With HSE06, we obtain for the silver mercury gallium telluride AgHg2GaTe4 (space group I-42m) a volume of 33 Å3/atom.
With r²SCAN, we obtain for the rhenium phosphide ReP3 (space group Pnma) a volume of 16 Å3/atom.
With r²SCAN, we obtain for the palladium germanide Pd8Ge (space group I4/mmm) a volume of 15 Å3/atom.
Calculations on intermetallic Ni3Pd (space group I4/mmm) with r²SCAN yield a volume of 12 Å3/atom.